near-interfacial O_i defect in an a-HfO2/a-SiO2 stack, depth of 4.0 Å in amorphous SiO2 from interface 1, 2 O neighbor(s) in charge state +2, 3 Hf neighbor(s) in charge state -2
functional: HISS
remark: one site in one model; the defect moves or rebonds away from this site; its depth differs with its charge; the same calculation in HSE06 missed its lab check
effective electron correlation energy, U_eff, of the defect in charge state +1: 0.54 eV
effective electron correlation energy, U_eff, of the defect in charge state 0: 0.93 eV

pristine bixbyite Y2O3(111), etch step *OH + *OH → *O + H2O(g) (H2O forming from OH and a neighbouring OH; once the site has reacted with 2 HBr), cell area 1.94 nm²
functional: r2SCAN+rVV10
remark: the saddle may be that of another motion
O-H distance at the transition state (a bond that the reaction forms): 0.97 Å
scissile O–H bond length in the transition structure: 3.02 Å
O-Y distance at the transition state (a bond that the reaction breaks, shortest of 3): 2.58 Å
O-Y distance at the transition state (a bond that the reaction breaks, longest of 3): 3.12 Å

elementary step *SiCl3I → *SiCl2I + *Cl on the Ni/Si-terminated (010) facet of NiSi in the cell setting with b < a < c
functional: harmonic transition-state theory on rev-vdW-DF2
remark: this method missed its lab check on barriers; only an estimate, as no saddle converged
log10 k_fwd (s⁻¹) at 200 °C: 10.5
log10 k_fwd (s⁻¹) at 300 °C: 10.8
log10 k_fwd (s⁻¹) at 400 °C: 11.0
log10 of the reverse rate constant in s⁻¹ at 300 °C, per site at unit coverages: -1.0
base-10 logarithm of the reactive sticking coefficient at 300 °C: -0.8

pristine TiN(100), C atom (bonded to H, 2 C and Mg; one of 6 alike) of intact adsorbed MgCp2, coverage 0.86 × 10¹⁴ cm⁻²
functional: RPBE ΔSCF on r2SCAN+rVV10 geometries
remark: its lab check passed, but had no case like this; partly dissociated, with a bond stretched by over 18%; the hole is probably overscreened in this small cell; a charge-transfer final state, so the main line may lie higher
C 1s core-level binding energy relative to E_F (calibrated against one experimental peak): 285.31 eV

gallium mononitride (GaN), Au in an interstitial position, charge 0, spin 1/2, about C1 symmetry, nucleus: Ga with 4 N at 1.93 to 1.96 Å, 3.46 Å from the atom with the most spin
functional: DD-PBE0 on HSE06 geometries
⁶⁹Ga quadrupole coupling constant: 8.70 MHz
atomic spin population (Voronoi partitioning): 0.011 electrons

Nb (Im-3m), Li migration by the interstitial mechanism
functional: r2SCAN meta-GGA
remark: this method missed its lab check
E_saddle,max − E_sub: 1.95 eV

polar orthorhombic (Pca21) HfO2 with Gd on 6.25% of the cation sites and compensating vacancies on 1.56% of the O sites, (001) film at +1% biaxial strain, one quasi-random Hf30Gd2O63 cell, uniform polarization reversal with the polar and spacer layers swapping roles
functional: DFT-LDA
remark: the same calculation in r2SCAN+rVV10 missed its lab check; real films switch at far lower fields
intrinsic coercive field for forward switching, from the steepest slope of the energy path: 17.2 MV/cm
E_c (intrinsic, max. path slope, backward): 17.5 MV/cm

hydroxylated α-Al2O3 (0001) facet with bridge-bonded OH at a surface concentration of 15.3/nm², C atom (in C4H10AlO2; bonded to 3 H and C; one of 2 alike) of the adsorbed product of the step O-AlMe(OiPr)* + H2O2 → O-Al(OMe)(OiPr)* + H2O (earlier: AlMe2(OiPr) monomer binds at O-H and loses Me as CH4), coverage 0.73 × 10¹⁴ cm⁻²
functional: r2SCAN ΔSCF on r2SCAN+rVV10 geometries
remark: its lab check passed, but had no case like this; the product may have lower forms
C 1s binding energy (referenced to the vacuum level of the adsorbate-free surface, calibrated to one measured line): 288.89 eV

clean RuAl(110), ordered monolayer of the alcohol C12H26O (R-OH → RO* + ½ H2, R = dodecyl), 5.32 molecules per square nanometre, with 2 in the computational cell
functional: r2SCAN+rVV10 on rev-vdW-DF2 geometries
remark: this kind of calculation missed its lab check; r2SCAN+rVV10's magnetism here may be an artefact; such changes were mostly too negative
overlayer-induced change in work function ΔW: -2.22 eV

(111) face of bare rhodium, ordered monolayer of C6H6O (R-OH → RO* + ½ H2, R = phenyl), 3.22 molecules per square nanometre, with 1 in the computational cell
functional: rev-vdW-DF2
remark: this kind of calculation missed its lab check
monolayer thickness d between the uppermost atoms of the uncoated substrate and of the molecules, neglecting H: 4.1 Å

amorphous In-Zn oxide (In:Zn = 5:1), O atom (bonded to 2 In and 1 Zn; 2.27 Å from the defect) at interstitial H (charge -1; as a hydroxyl; nearest metals Zn at 2.6 Å, In at 2.6 Å, In at 2.7 Å, In at 2.8 Å and In at 2.8 Å)
functional: HSE06 on r2SCAN geometries
remark: such values missed their lab check; a learned potential made the glass; it may ionize in a larger cell; metals trap two of the electrons, and in HSE06 such forms are almost never as stable as charge +1; includes a lasting rearrangement of the glass
C_Q(¹⁷O): 2.63 MHz

clean (110) surface of tungsten, band of the W-O stretch of O bonded to Mo and W (mixed with the Mo-O stretch of O bonded to Mo and W; one mode per cell) at the reacting site after the step MoO2Cl2 → MoOCl2* + O*, 1.1 nm² surface cell
functional: r2SCAN+rVV10
remark: not checked against measurements; the product may have lower forms
IR band intensity per simulation cell (electric field along the surface normal): 1.7 km/mol